Computed values

ordered PbZr0.5Ti0.5O3 (space group #99)
functional: PBE
calculated energy gap: 2.43 eV

Li2ClF (space group #123), uniaxially strained by +1.5% along [100]
functional: HSE06@PBE
calculated energy gap: 7.88 eV

Ta2O5 (space group Cm), +1.5% shear strain between [010] and [001]
functional: r2SCAN
calculated energy gap: 3.53 eV
measured: unstrained Ta2O5 (phase not stated): band gap = 4.0 eV

Sn2AlAgLi4 (space group #12)
functional: revPBE
calculated energy gap: 0.00 eV

K2PdF4 (space group P4/mmm)
functional: TPSS
calculated energy gap: 1.60 eV

ordered Sc0.5In0.5N (space group #166)
functional: GW (G0W0 from PBE)
calculated energy gap: 2.95 eV

CrLuO3 (space group #167)
functional: HSE06
calculated energy gap: 4.56 eV

ordered Sn0.5Ge0.25Si0.25O2 (space group #10), +0.75% biaxial strain parallel to (001)
functional: HSE06@PBE
calculated energy gap: 2.84 eV